Simulation summary

MS2 predicts that cubic IrRhZnGa (space group F-43m, No. 216) has a density of states within about 0.2 eV of the Fermi energy of 0.242 states/eV per atom and an average electron speed at the Fermi level of 9.273 10⁵ m/s.
r²SCAN predicts that tetragonal LaPtPb3 (space group I4mm, No. 107) has a density of states within about 0.2 eV of the Fermi energy of 0.333 states/eV per atom.
optB88-vdW gives cubic MgNi3S4 (space group P-43m, No. 215) a density of states within about 0.2 eV of the Fermi energy of 0.880 states/eV per atom.
BLYP predicts that tetragonal PtCu (space group P4mm, No. 99) has a density of states within about 0.2 eV of the Fermi energy of 0.872 states/eV per atom.
HISS predicts that trigonal Pt2AgGa2 (space group P-3m1, No. 164) has a density of states within about 0.2 eV of the Fermi energy of 0.268 states/eV per atom.
r²SCAN gives monoclinic MoRh (space group P21/m, No. 11) a density of states within about 0.2 eV of the Fermi energy of 0.757 states/eV per atom, an average electron speed at the Fermi level of 5.248 10⁵ m/s, an intraband plasma frequency ωp (isotropic average) of 7.061 eV and a directionally averaged resistivity–mean free path product of 6.305 10⁻¹⁶ Ω m².
GGA-PBEsol gives trigonal LaInSi2 (space group P-3m1, No. 164) (-4.5% biaxial strain parallel to (11-20)) a density of states within about 0.2 eV of the Fermi energy of 0.358 states/eV per atom, a strain energy of 38.19 meV/atom and a mean in-plane normal stress in the tension-positive convention of -6.082 GPa.
HSE gives tetragonal CuZn2WAs4 (space group I-42m, No. 121) a density of states within about 0.2 eV of the Fermi energy of 0.426 states/eV per atom.
GGA-PBEsol predicts that tetragonal Nb5Fe (space group P4/mmm, No. 123) (+1.6% biaxial strain parallel to (001)) has a density of states within about 0.2 eV of the Fermi energy of 0.975 states/eV per atom, an electron spin polarization in an energy window around EF of 5.56 %, a maximum atom-resolved spin moment of 1.148 Bohr magnetons, a strain energy of 6.916 meV/atom and a mean in-plane normal stress in the tension-positive convention of 4.429 GPa.
WC predicts that cubic NbO (space group Pm-3m, No. 221) (at p = 10 GPa) has a density of states within about 0.2 eV of the Fermi energy of 0.375 states/eV per atom.
r²SCAN gives orthorhombic CaAuAg (space group Imma, No. 74) (at the lattice parameters of CaRhAg) a density of states within about 0.2 eV of the Fermi energy of 0.536 states/eV per atom, an intraband plasma frequency ωp (isotropic average) of 5.278 eV and a directionally averaged resistivity–mean free path product of 11.66 10⁻¹⁶ Ω m².
LDA gives tetragonal Ta7Mo (space group P4/mmm, No. 123) a density of states within about 0.2 eV of the Fermi energy of 1.177 states/eV per atom.
r2SCAN+D3(BJ)-ATM predicts that tetragonal Ti3Pd5 (space group P4/mmm, No. 123) (+1.6% biaxial strain parallel to (110)) has a density of states within about 0.2 eV of the Fermi energy of 0.655 states/eV per atom.
r2SCAN+rVV10 predicts that VSnSSe3 (space group Cm) has a density of states within about 0.2 eV of the Fermi energy of 0.286 states/eV per atom, an electron spin polarization in an energy window around EF of 55.69 % and a maximum atom-resolved spin moment of 1.382 Bohr magnetons.
vdW-DF-C09 predicts that cubic Sc3ZnO (space group Pm-3m, No. 221) has a density of states within about 0.2 eV of the Fermi energy of 0.407 states/eV per atom.
r2SCAN+rVV10 predicts that hexagonal PbHgSeTe (space group P-6m2, No. 187) has a density of states within about 0.2 eV of the Fermi energy of 0.117 states/eV per atom.
r²SCAN predicts that MgRhCu2 (space group I4/mmm) has a density of states within about 0.2 eV of the Fermi energy of 0.530 states/eV per atom, an average electron speed at the Fermi level of 4.467 10⁵ m/s, an intraband plasma frequency ωp (isotropic average) of 5.017 eV, an intraband plasma frequency ωp (E ∥ ab) of 4.834 eV, a c-axis unscreened plasma energy of 5.364 eV and a directionally averaged resistivity–mean free path product of 10.42 10⁻¹⁶ Ω m².
SCAN gives cubic ZnPtAs (space group F-43m, No. 216) (at the lattice parameters of MgPtAs) a density of states within about 0.2 eV of the Fermi energy of 0.379 states/eV per atom and an average electron speed at the Fermi level of 7.818 10⁵ m/s.
r²SCAN gives cubic Nb3Sb (space group Pm-3n, No. 223) (-1.2% biaxial strain parallel to (110)) a density of states within about 0.2 eV of the Fermi energy of 0.527 states/eV per atom, a strain energy of 5.222 meV/atom and a mean in-plane normal stress in the tension-positive convention of -3.857 GPa.
r2SCAN+SOC predicts that rhombohedral CaAuZn2 (space group R3m, No. 160) has a density of states within about 0.2 eV of the Fermi energy of 0.442 states/eV per atom and an average electron speed at the Fermi level of 7.172 10⁵ m/s.
GGA-PBEsol predicts that tetragonal Mo4WRu3 (space group P4/mmm, No. 123) has a density of states within about 0.2 eV of the Fermi energy of 1.257 states/eV per atom.
GGA-PBEsol gives Sc2AsBi (space group P63/mmc) (at 1.5 GPa) a density of states within about 0.2 eV of the Fermi energy of 0.430 states/eV per atom.
r2SCAN+SOC predicts that tetragonal PdAuAgIn (space group I-4m2, No. 119) (-1.2% biaxial strain parallel to (100)) has a density of states within about 0.2 eV of the Fermi energy of 0.352 states/eV per atom, an average electron speed at the Fermi level of 10.18 10⁵ m/s, a strain energy of 1.556 meV/atom and a mean in-plane normal stress in the tension-positive convention of -1.347 GPa.
GGA-PBEsol predicts that LaAu2Cu2 (space group I4/mmm) has a density of states within about 0.2 eV of the Fermi energy of 0.428 states/eV per atom, a modulus of rigidity (Hill average) of 11.58 GPa, a Hill Young's modulus EH of 33.54 GPa, an elastic tensor component C11 of 119.9 GPa, an elastic tensor component C12 of 89.21 GPa and an elastic tensor component C13 of 105.5 GPa.
optB86b-vdW predicts that tetragonal TiVW (space group I4mm, No. 107) has a density of states within about 0.2 eV of the Fermi energy of 1.488 states/eV per atom and an average electron speed at the Fermi level of 3.073 10⁵ m/s.
r2SCAN+SOC predicts that rhombohedral TaAl4 (space group R-3m, No. 166) has a density of states within about 0.2 eV of the Fermi energy of 0.437 states/eV per atom.
GGA-PBEsol predicts that D022 NbAl3 (space group I4/mmm, No. 139) (-1.5% [100] uniaxial strain, lateral dimensions fixed) has a density of states within about 0.2 eV of the Fermi energy of 0.158 states/eV per atom, an average electron speed at the Fermi level of 2.967 10⁵ m/s, a strain energy of 2.885 meV/atom and a uniaxial tensile stress (negative in compression) of -4.004 GPa.
LDA predicts that tetragonal VAu (space group P4/nmm, No. 129) (at the lattice parameters of TiAu) has a density of states within about 0.2 eV of the Fermi energy of 1.409 states/eV per atom, an average electron speed at the Fermi level of 2.072 10⁵ m/s and a maximum atom-resolved spin moment of 0.000 Bohr magnetons.
GGA-PBEsol predicts that triclinic NiTeSe4 (space group P-1, No. 2) has a density of states within about 0.2 eV of the Fermi energy of 0.546 states/eV per atom.
LDA gives cubic Y3ScO (space group Pm-3m, No. 221) a density of states within about 0.2 eV of the Fermi energy of 1.074 states/eV per atom.
r²SCAN gives tetragonal LaZn3Ga (space group I4mm, No. 107) a density of states within about 0.2 eV of the Fermi energy of 0.379 states/eV per atom, an intraband plasma frequency ωp (isotropic average) of 5.377 eV, an intraband plasma frequency ωp (E ∥ ab) of 5.289 eV, a c-axis unscreened plasma energy of 5.549 eV, a directionally averaged resistivity–mean free path product of 13.67 10⁻¹⁶ Ω m² and a (ρλ)_ab of 13.95 10⁻¹⁶ Ω m².
HSE predicts that trigonal PdAuIn2 (space group P-3m1, No. 164) (+1.5% biaxial strain parallel to (0001)) has a density of states within about 0.2 eV of the Fermi energy of 0.365 states/eV per atom, an average electron speed at the Fermi level of 10.43 10⁵ m/s, a strain energy of 3.981 meV/atom and a mean in-plane normal stress in the tension-positive convention of 2.140 GPa.